r2SCAN meta-GGA gives hexagonal LiCo4GaSe6 [P63, hexagonal] a ΔH_f of -0.53 eV/atom.